- CaAl2Ge2 (P-3m1), r2SCAN structure: LAK + Boltzmann transport with a constant mean free path (remark: the same calculation in r2SCAN missed its lab check; its Fermi surface is small, so slight doping could change this greatly; the mean Hall coefficient's sign depends on the scattering that is assumed; so anisotropic that a polycrystal's value can lie far from the mean) ordinary weak-field Hall coefficient at 295 K (negative if electron-like) (field along a) 5.96 ×10⁻¹⁰ m³/C, ordinary weak-field Hall coefficient at 295 K (negative if electron-like) (field along c) -41.1 ×10⁻¹⁰ m³/C, ordinary weak-field Hall coefficient at 295 K (negative if electron-like) (averaged over directions) -9.73 ×10⁻¹⁰ m³/C
- D023-ZrGa3 (I4/mmm): r2SCAN + Boltzmann transport with electron-phonon scattering (remark: this method missed its lab check on Hall coefficients for a constant mean free path; so anisotropic that a polycrystal's value can lie far from the mean) ordinary weak-field Hall coefficient at 295 K (negative if electron-like) (field along a) -3.44 ×10⁻¹⁰ m³/C, ordinary weak-field Hall coefficient at 295 K (negative if electron-like) (field along c) -1.54 ×10⁻¹⁰ m³/C, ordinary weak-field Hall coefficient at 295 K (negative if electron-like) (averaged over directions) -2.80 ×10⁻¹⁰ m³/C, phonon-limited Hall mobility at 295 K (from the means over directions) 22 cm²/(V s)
- Ni8Bi8SI (P4), r2SCAN structure: PBEsol + Boltzmann transport with a constant mean free path (remark: the same calculation in r2SCAN missed its lab check; a component's sign depends on the scattering that is assumed; so anisotropic that a polycrystal's value can lie far from the mean) ordinary weak-field Hall coefficient at 295 K (negative if electron-like) (field along a) -0.213 ×10⁻¹⁰ m³/C, ordinary weak-field Hall coefficient at 295 K (negative if electron-like) (field along c) -9.99 ×10⁻¹⁰ m³/C, ordinary weak-field Hall coefficient at 295 K (negative if electron-like) (averaged over directions) -3.47 ×10⁻¹⁰ m³/C
- FeB-type titanium monoboride, r2SCAN structure, axes b < c < a: r2SCAN + Boltzmann transport with a constant relaxation time (remark: this method missed its lab check on Hall coefficients for a constant mean free path; so anisotropic that a polycrystal's value can lie far from the mean) ordinary weak-field Hall coefficient at 295 K (negative if electron-like) (field along a) 0.491 ×10⁻¹⁰ m³/C, ordinary weak-field Hall coefficient at 295 K (negative if electron-like) (field along b) 2.49 ×10⁻¹⁰ m³/C, ordinary weak-field Hall coefficient at 295 K (negative if electron-like) (field along c) 0.680 ×10⁻¹⁰ m³/C, ordinary weak-field Hall coefficient at 295 K (negative if electron-like) (averaged over directions) 1.22 ×10⁻¹⁰ m³/C
- Ge1 Ir1 Lu1 (Pnma), r2SCAN structure, axes b < a < c: r2SCAN + Boltzmann transport with a constant relaxation time (remark: this method missed its lab check on Hall coefficients for a constant mean free path; the mean Hall coefficient's sign depends on the scattering that is assumed) ordinary weak-field Hall coefficient at 295 K (negative if electron-like) (field along a) 9.83 ×10⁻¹⁰ m³/C, ordinary weak-field Hall coefficient at 295 K (negative if electron-like) (field along b) 4.50 ×10⁻¹⁰ m³/C, ordinary weak-field Hall coefficient at 295 K (negative if electron-like) (field along c) -4.24 ×10⁻¹⁰ m³/C, ordinary weak-field Hall coefficient at 295 K (negative if electron-like) (averaged over directions) 3.37 ×10⁻¹⁰ m³/C
- Pd2 Sb1 (Cmc2_1), r2SCAN structure, axes a < c < b: r2SCAN+SOC + Boltzmann transport with a constant relaxation time (remark: the same calculation in r2SCAN missed its lab check on Hall coefficients for a constant mean free path; a component's sign depends on the scattering that is assumed) ordinary weak-field Hall coefficient at 295 K (negative if electron-like) (field along a) -13.6 ×10⁻¹⁰ m³/C, ordinary weak-field Hall coefficient at 295 K (negative if electron-like) (field along b) 1.83 ×10⁻¹⁰ m³/C, ordinary weak-field Hall coefficient at 295 K (negative if electron-like) (field along c) -4.89 ×10⁻¹⁰ m³/C, ordinary weak-field Hall coefficient at 295 K (negative if electron-like) (averaged over directions) -5.54 ×10⁻¹⁰ m³/C
- Ni3Bi2S2 (C2/m), r2SCAN structure, axes c < b < a: r2SCAN+SOC + Boltzmann transport with a constant mean free path (remark: the same calculation in r2SCAN missed its lab check) ordinary weak-field Hall coefficient at 295 K (negative if electron-like) (averaged over directions) -1.06 ×10⁻¹⁰ m³/C
- Hg2 Sr1 (P6/mmm), r2SCAN structure: LAK + Boltzmann transport with a constant relaxation time (remark: the same calculation in r2SCAN missed its lab check on Hall coefficients for a constant mean free path; the lattice has imaginary phonons at 295 K in one or more functionals; a component's sign depends on the scattering that is assumed) ordinary weak-field Hall coefficient at 295 K (negative if electron-like) (field along a) 1.35 ×10⁻¹⁰ m³/C, ordinary weak-field Hall coefficient at 295 K (negative if electron-like) (field along c) 13.1 ×10⁻¹⁰ m³/C, ordinary weak-field Hall coefficient at 295 K (negative if electron-like) (averaged over directions) 5.27 ×10⁻¹⁰ m³/C
- Hf1 Rh1 Sn1 (P-62m), r2SCAN structure: PBEsol + Boltzmann transport with a constant mean free path (remark: the same calculation in r2SCAN missed its lab check; so anisotropic that a polycrystal's value can lie far from the mean; numerically unsure, as it hardly conducts in one direction) ordinary weak-field Hall coefficient at 295 K (negative if electron-like) (field along a) 6.41 ×10⁻¹⁰ m³/C, ordinary weak-field Hall coefficient at 295 K (negative if electron-like) (field along c) -109 ×10⁻¹⁰ m³/C, ordinary weak-field Hall coefficient at 295 K (negative if electron-like) (averaged over directions) -32.0 ×10⁻¹⁰ m³/C
- La3Al (Pm-3m), r2SCAN structure: PBEsol + Boltzmann transport with a constant relaxation time (remark: the same calculation in r2SCAN missed its lab check on Hall coefficients for a constant mean free path; the lattice has imaginary phonons at 295 K in one or more functionals) ordinary weak-field Hall coefficient at 295 K (negative if electron-like) -0.270 ×10⁻¹⁰ m³/C
- Ru1 Sc1 Si1 (P-62m), r2SCAN structure: r2SCAN+SOC + Boltzmann transport with a constant mean free path (remark: the same calculation in r2SCAN missed its lab check; the mean Hall coefficient's sign depends on the scattering that is assumed; so anisotropic that a polycrystal's value can lie far from the mean) ordinary weak-field Hall coefficient at 295 K (negative if electron-like) (field along a) -1.45 ×10⁻¹⁰ m³/C, ordinary weak-field Hall coefficient at 295 K (negative if electron-like) (field along c) -23.2 ×10⁻¹⁰ m³/C, ordinary weak-field Hall coefficient at 295 K (negative if electron-like) (averaged over directions) -8.69 ×10⁻¹⁰ m³/C
- Ca2Ni12As7 (P-6), r2SCAN structure: r2SCAN+SOC + Boltzmann transport with a constant relaxation time (remark: the same calculation in r2SCAN missed its lab check on Hall coefficients for a constant mean free path; the mean Hall coefficient's sign depends on the scattering that is assumed; so anisotropic that a polycrystal's value can lie far from the mean) ordinary weak-field Hall coefficient at 295 K (negative if electron-like) (field along a) 2.07 ×10⁻¹⁰ m³/C, ordinary weak-field Hall coefficient at 295 K (negative if electron-like) (field along c) -3.33 ×10⁻¹⁰ m³/C, ordinary weak-field Hall coefficient at 295 K (negative if electron-like) (averaged over directions) 0.273 ×10⁻¹⁰ m³/C